Calculated properties

Formula & Space group & Case & Theory & Result \\
\hline
In₃Al₃N₄P₂ & P1, #1 & Ge_P center (next to 4 Al), 1/4 substitution & rev-vdW-DF2 & computed E_LUMO − E_HOMO 0.000 eV \\
Sc2InN3 & P4/mmm & neutral In vacancy, 48-atom cell & HSE06 & computed E_LUMO − E_HOMO 0.000 eV \\
Li₃BiO₄ & P2/c, #13 & neutral Va_Li center (site 2 of 3), simulation box of 32 atoms & r²SCAN & computed E_LUMO − E_HOMO 0.000 eV \\
beta-moly disilicide & - & - & rev-vdW-DF2 & computed E_LUMO − E_HOMO 0.046 eV \\
HfSn₃S₆Se₂ & Pm, #6 & neutral Hfᵢ center, simulation box of 24 atoms & optB86b-vdW & computed E_LUMO − E_HOMO 0.000 eV \\
Al$_{6}$Ge$_{5}$ & R-3c & Bi-on-Al substitution, 1 in every 24 substituted & HSE06 & computed E_LUMO − E_HOMO 0.144 eV \\
Ti6Al2O & Fm-3m & Mo substituting for Ti, 1 in 24 & HSE06 & computed E_LUMO − E_HOMO 0.000 eV \\
fergusonite gadolinium orthoniobate & - & Pt_Nb center, 1/4 substitution & HISS & computed E_LUMO − E_HOMO 2.093 eV; M_tot per cell 29 μB; maximum local spin moment 6.940 μB \\
CdCoC₂O₆ & R-3, #148 & S_O center, 1/24 substitution & PBEsol & computed E_LUMO − E_HOMO 0.136 eV \\
Sr₂ZnAsBi & P-1, #2 & Ca_Sr center (3-fold site), 1/12 substitution & vdW-DF-cx & computed E_LUMO − E_HOMO 0.130 eV \\
SiO2 & C2/c & Nb substituting for Si (site 1 of 2), 1 in 18 & RS-DDH & computed E_LUMO − E_HOMO 5.274 eV; M_tot per cell 1 μB; maximum local spin moment 0.504 μB \\
ordered In₀.₇₅Al₀.₂₅Sb & Pm, #6 & neutral Va_Al center, simulation box of 32 atoms & HSE06 & computed E_LUMO − E_HOMO 0.000 eV \\